According to rev-vdW-DF2, Sn2 Ta1 V1 (Imm2, orthorhombic) (remark: doubtful: it includes the strain energy of another functional's geometry) has a heat of formation of 0.02 eV atom⁻¹.